Calculated properties

r2SCAN+rVV10 predicts that an unsupported (001) thin film of I41/amd anatase TiO₂ with a thickness of 6 metal-atom layers (2×2 cell, with 6 H2O taken up on each face per 57 Å² cell) (remark: not checked against measurements; some molecules are loosely bound and turn easily; sensitive to the arrangement of H) has a mean bond length of O bound to 2 cations (at the face with the higher vacuum level) of 1.85 Å, a mean Bader charge of O bound to 2 cations (at the face with the higher vacuum level) of -1.13 e, a mean bond length of O bound to 3 cations (at the face with the higher vacuum level) of 1.97 Å, a mean Bader charge of O bound to 3 cations (at the face with the higher vacuum level) of -1.19 e, a mean bond length of OH bound to 1 cation (at the face with the higher vacuum level) of 1.94 Å and a mean Bader charge of OH bound to 1 cation (at the face with the higher vacuum level) of -0.63 e.

r2SCAN+rVV10 predicts that a freestanding (011)-oriented monoclinic Hf₀.₅Zr₀.₅O₂ (P21/c) thin film with a thickness of 8 cation layers (Hf and Zr in alternate planes, at -1.5% biaxial strain, bare) (remark: not checked against measurements) has a mean bond length of O bound to 2 cations (at the face with the lower vacuum level) of 2.00 Å, a mean Bader charge of O bound to 2 cations (at the face with the lower vacuum level) of -1.25 e, a mean bond length of O bound to 3 cations (at the face with the lower vacuum level) of 2.11 Å and a mean Bader charge of O bound to 3 cations (at the face with the lower vacuum level) of -1.32 e.

r2SCAN+rVV10 predicts that a free-standing (100) film of 3 cation layers cut from tetragonal (P42/nmc) HfO2 (indexed on a 3.6 × 3.6 × 5.2 Å cell, bare) (remark: not checked against measurements; the film left that phase as it relaxed, and what it became depends on the search) has a mean bond length of O bound to 2 cations (at the surface) of 2.00 Å, a mean Bader charge of O bound to 2 cations (at the surface) of -1.24 e, a mean bond length of O bound to 3 cations (at the surface) of 2.12 Å and a mean Bader charge of O bound to 3 cations (at the surface) of -1.32 e.

r2SCAN+rVV10 predicts that a Pbcn ZrO₂ (111) slab in vacuum (3 cation layers) (indexed on a 5.0 × 5.6 × 5.2 Å cell, bare) (remark: not checked against measurements; the Pbcn crystal isn't quite a minimum; the film left that phase as it relaxed, and what it became depends on the search) has a mean bond length of O bound to 2 cations (at the surface) of 2.01 Å, a mean Bader charge of O bound to 2 cations (at the surface) of -1.27 e, a mean bond length of O bound to 3 cations (at the surface) of 2.16 Å, a mean Bader charge of O bound to 3 cations (at the surface) of -1.34 e, a mean bond length of O bound to 4 cations (at the surface) of 2.22 Å and a mean Bader charge of O bound to 4 cations (at the surface) of -1.34 e.